First-principles data

formula  space group  system  theory  density of states within about 0.4 eV of the Fermi level [states/eV per atom]
ZrMo2N3  P6_3/mcm  tungsten-for-molybdenum substitution, 1 in 12  DFT-HSE06  0.375
Sr3IrN3  P6_3/m  -  DFT (LDA)  0.630